Computed values

Q: What does SevenNet-l3i5 (machine-learned potential) give for the (001) surface plane of rocksalt tin telluride (film 19.2 angstroms in thickness)?
A: The γ_surf is 0.15 J/m2.